Simulation summary

r2SCAN predicts that Rb2CaCdAs2 in P-4m2 (remark: without LO-TO splitting) has an ω_max(Γ) of 233 cm⁻¹.
PET-OMat-S (machine-learned potential) gives KRb₃BeP₂ in R3m a v_t (polycrystal) of 1.764 km s⁻¹ and an elastic Debye temperature θ_D of 177.6 K.
rev-vdW-DF2 predicts that 2H-WS2 in P63/mmc (-2% biaxial strain in the (0001) plane) has a theoretical E_gap of 1.03 eV. When unstrained WS2 (P63/mmc) is measured, the band gap is 1.4 eV (indirect, bulk).
rVV10 gives HgPO2I in P21/m (remark: doubtful: it relaxed to a cell whose proportions differ from the given one's by over 8%) a ΔE_f of -0.98 eV atom⁻¹.